RuPtCoNi2Al3 in R3m, 2 + 2 superlattice / HISS / calculated band gap: 0.0 eV
Ca2MgBeSb2H2 in P3m1, no. 156, superlattice period 3 + 3 / hybrid DFT (HSE06) / calculated band gap: 1.0 eV
BaSrCuO3 in Pmmm, no. 47, superlattice period 1 + 1 / DFT (PBEsol) / calculated band gap: 0.0 eV
Ta2MoWN2 in P21/m, no. 11, superlattice period 2 + 2 / DFT (r2SCAN) / calculated band gap: 0.0 eV